Simulation summary

1. RuSrP [#129], neutral Sr vacancy defect (VSr), 24-atom host supercell: DFT (r2SCAN) DOS near EF (about ±0.4 eV) 0.508 states/eV per atom
2. SnIr6Sc5 [#12], Nb at the Sc position (NbSc) (site 2 of 3), substituted fraction x = 1/10: BEEF-vdW DOS near EF (about ±0.4 eV) 0.374 states/eV per atom
3. Nb6Si5 [C2/c]: r2SCAN+SOC DOS near EF (about ±0.4 eV) 0.496 states/eV per atom
4. OsPuB4 [#65], neutral B self-interstitial (B_i), 24-atom host supercell: DFT (LDA) (remark: not the ground state) DOS near EF (about ±0.4 eV) 0.891 states/eV per atom, spin polarization around the Fermi energy 70.17 %, total spin moment per cell 17.45 μB, maximum atom-resolved spin moment 4.089 μB